Computed values

DFT (PBEsol) predicts that the (11-20) facet of AgCu3Ni2Sn2 intermetallic (space group R-3m) (thickness t = 6.4 Å) (remark: doubtful) has a density of states within about 0.2 eV of the Fermi level of 0.450 states/eV per atom.

DFT (r2SCAN) predicts that Ta8Rh (space group I4/mmm) has a density of states within about 0.2 eV of the Fermi level of 0.840 states/eV per atom.

r2SCAN+SOC gives the (10-10) facet of Y3AuAl3Si2 (yttrium gold aluminum silicide) (space group P-62m) (thickness t = 6.0 Å) a density of states within about 0.2 eV of the Fermi level of 0.231 states/eV per atom.

hybrid DFT (HSE06) predicts that the (11-20) surface of BaNi2Si (space group R-3m) (12.0 Å film) has a density of states within about 0.2 eV of the Fermi level of 0.469 states/eV per atom.

hybrid DFT (HSE06) gives the (11-20) surface of Zr2Zn2GaAl (space group P-6m2) (8.5 Å film) a density of states within about 0.2 eV of the Fermi level of 0.370 states/eV per atom.

hybrid DFT (HSE06) gives the (010) surface of La2Mn2CGe2 (space group C2/m) (8.2 Å film) a density of states within about 0.2 eV of the Fermi level of 0.419 states/eV per atom, a spin polarisation near the Fermi level of 15.45 % and a largest spin moment on one atom of 3.332 μB.

OFR2 predicts that LaRu2SiAs (space group I4mm) has a density of states within about 0.2 eV of the Fermi level of 0.445 states/eV per atom.

DFT (PBEsol) predicts that the (10-10) facet of Y3IrNi2Al3 intermetallic (space group P-62m) (thickness t = 18.1 Å) has a density of states within about 0.2 eV of the Fermi level of 0.858 states/eV per atom.

OFR2 gives the (0001) surface of Au7Ag2 (space group P-31m) (14.2 Å film) a density of states within about 0.2 eV of the Fermi level of 0.286 states/eV per atom.

BEEF-vdW predicts that the (001) facet of Ni6AuZn5 intermetallic (space group P2/m) (thickness t = 12.5 Å) (remark: doubtful: the cells may differ in a second way, such as a distortion that only some of them made, so their differences needn't come from the stated change) has a density of states within about 0.2 eV of the Fermi level of 0.447 states/eV per atom.

DFT (PBEsol) predicts that the (110) surface of YSc8 (space group I4/mmm) (13.8 Å film) has a density of states within about 0.2 eV of the Fermi level of 2.322 states/eV per atom.

rev-vdW-DF2 predicts that the (001) facet of PdAu2Sn2 intermetallic (space group C2/c) (thickness t = 6.6 Å) (remark: doubtful) has a density of states within about 0.2 eV of the Fermi level of 0.386 states/eV per atom.

DFT (r2SCAN) gives the (010) surface of PtNiCu3 (space group Imm2) (5.3 Å film) a density of states within about 0.2 eV of the Fermi level of 0.684 states/eV per atom, a spin polarisation near the Fermi level of -27.22 % and a largest spin moment on one atom of 0.836 μB.

DFT (PBEsol) predicts that Mg4Pd5Au (space group P4/mmm) has a density of states within about 0.2 eV of the Fermi level of 0.296 states/eV per atom.

hybrid DFT (HSE06) predicts that Mn2Fe3Pt2Ni3 intermetallic (space group P4mm) (remark: not the ground state) has a density of states within about 0.2 eV of the Fermi level of 0.265 states/eV per atom, a spin polarisation near the Fermi level of -14.88 % and a largest spin moment on one atom of 4.297 μB.

rMS-RPBEl predicts that WSnS4 (tungsten tin sulfide) (space group Cm) has a density of states within about 0.2 eV of the Fermi level of 0.287 states/eV per atom.

r2SCAN+rVV10 predicts that the (10-11) facet of Sn4Bi2P (tin bismuth phosphide) (space group R-3m) (thickness t = 11.0 Å) has a density of states within about 0.2 eV of the Fermi level of 0.412 states/eV per atom.

DFT (PBEsol) gives the (0001) surface of Pd6Ga8Al (space group R-3) (10.3 Å film) (remark: doubtful) a density of states within about 0.2 eV of the Fermi level of 0.429 states/eV per atom.

DFT (LDA) predicts that the (001) facet of ZrTaO4 (zirconium tantalum oxide) (space group P21/c) (thickness t = 5.3 Å) has a density of states within about 0.2 eV of the Fermi level of 0.522 states/eV per atom.

DFT (LDA) gives D024 TiPt3 (0001) (space group P63/mmc) (thickness t = 15.7 Å) a density of states within about 0.2 eV of the Fermi level of 0.505 states/eV per atom.

DFT (r2SCAN) gives LaScP (space group I4/mmm) a density of states within about 0.2 eV of the Fermi level of 1.187 states/eV per atom.

DFT (PBEsol) predicts that the (10-10) surface of CaCu2Si (space group P63/mmc) (10.5 Å film) (remark: doubtful) has a density of states within about 0.2 eV of the Fermi level of 0.472 states/eV per atom.

DFT (PBEsol) predicts that the (001) facet of TiW2 intermetallic (space group I4/mmm) (thickness t = 19.0 Å) has a density of states within about 0.2 eV of the Fermi level of 1.135 states/eV per atom.

DFT (PBEsol) gives the (110) facet of TiNi4 intermetallic (space group I4/m) (thickness t = 11.9 Å) a density of states within about 0.2 eV of the Fermi level of 1.186 states/eV per atom.